Ti2TaVSi4 (Pmmm) | r2SCAN | lattice constant a: 3.514 Å | lattice constant b: 4.393 Å | lattice constant c: 7.448 Å | density: 6.354 g/cm³ | mean distance to the nearest neighbour: 2.541 Å
Mg10Al3Tl (Cm) | PBE | density: 2.845 g/cm³ | mean distance to the nearest neighbour: 2.900 Å | lattice constant a: 15.54 Å | lattice constant b: 6.120 Å | lattice constant c: 7.270 Å | β of the conventional cell: 116.9 °